compound; case; method; remark; overall barrier (largest rise from any state to a later one, desorption included) [eV]
InF3(01-12); ligand transfer F* + AlCl(CH3)2 → CH3* + AlFCl(CH3), which hands CH3 to a top In atom (originally bonded to 6 F), 1.17 nm² cell; r2SCAN+rVV10; "this method missed its lab check on barriers; a more strongly bound state lies off this path"; 1.86
hydroxylated m-ZrO2(001), OH_br density = 7.5 nm⁻² (br = bridging); "reaction O-H* + O-HfCl3* → (O)2HfCl2* + HCl (later ligand exchange; following O-H* + HfCl4 → O-HfCl3* + HCl; the grafted Hf is bonded to two O and one OH of the surface), surface supercell of 1.07 nm²"; ωB97M-V//r2SCAN+rVV10; "r2SCAN+rVV10 missed its lab check on barriers; a lower path may exist; the path ends above the lowest product, and the step's own rise may be far lower; the saddle may be that of another motion"; 2.47
amorphous HfO2 with 6.7 OH per nm²; reaction O-H* + HfCp(NMe2)3 → O-Hf(C5H5)(NMe2)2* + HNMe2 (first ligand exchange), 1.19 nm² cell; RPBE//r2SCAN+rVV10; "r2SCAN+rVV10 missed its lab check on barriers; no saddle was found; one patch of a glass that a learned potential made; the barrier from the intact adsorbed state is unknown"; 0.38